Al at the Σ5 symmetric tilt grain boundary on the (310) plane with [001] tilt axis in fcc Ir, A = 0.94 nm² per solute
functional: r2SCAN
remark: not checked against measurements
free-surface segregation energy from a substitutional site in bulk Ir (negative if bound) (solute left where the cleavage finds it): -0.03 eV